Computed values

compound; space group; system; functional; remark; result
TlInSeTe; Ima2, No. 46; -2% isotropic strain within the (010) plane; PET-OMAD-S (machine-learned potential); -; mean atomic volume 28.8 Å3/atom
yttrium cobalt aluminum silicide Y2CoAl6Si4; R-3m, No. 166; -; DFT (PBE); -; maximum local spin moment 0.000 μ_B
Ge; -; -; revPBE; doubtful: the gap is so narrow that the bands may be crossed or inverted; calculated smallest valence-to-conduction band gap at the same k-point 0.075 eV
O3-NaScO2; -; -; MACE-MPA-0 (machine-learned potential); without LO-TO splitting; highest phonon wavenumber at q = 0 (without LO–TO splitting) 508 cm-1
barium zirconium titanium oxide Ba2ZrTiO6; Fm-3m, No. 225; input cell with Fm-3m symmetry; DFT (PBEsol); -; "lattice constant a 8.154 angstrom; mass per unit volume 6.246 g cm⁻³; nearest-neighbor distance averaged over all atoms 2.174 angstrom; shortest interatomic distance involving Ti 1.983 angstrom"
Cd3SeTe2; P-3m1, No. 164; -; DFT (PBEsol); -; average DOS within approximately ±0.2 eV of the Fermi level 0.348 states/eV per atom
WVS3Se; P3m1, No. 156; lattice parameters set to WMoS3Se values; rVV10; -; calculated bandgap 0.00 eV
BeSc2P2S; P-6m2, No. 187; -; SCAN; -; effective mass of electrons 0.64 m_0